Task: estimate the HSE06 result for substitutional Ag on the Al site in alpha-alumina (spin magnetic moments of 0 and 1 μB in charge states +2 and +1, respectively) (remark: such values missed their lab check).
Answer: ΔE_rel at q = +2, initial geometry q = +1 0.96 eV, SHR in charge state +2, from the geometry of charge state +1 13, effective harmonic phonon energy of the q = +2 potential energy curve in the +2/+1 configuration coordinate diagram 59 meV, ΔE_rel at q = +1, initial geometry q = +2 1.10 eV, SHR in charge state +1, from the geometry of charge state +2 15 and effective harmonic phonon energy of the q = +1 potential energy curve in the +2/+1 configuration coordinate diagram 61 meV